When Cd3HgTe4 (P-43m) is calculated with DFT (PBE), the alloy formation enthalpy from the F-43m parent compounds CdTe and HgTe is 3.420 meV per atom.

We ran DFT-LDA on ordered Cd0.25Hg0.75Te (P-43m, cubic) and found that its alloy formation enthalpy from the F-43m parent compounds CdTe and HgTe is 2.740 meV per atom.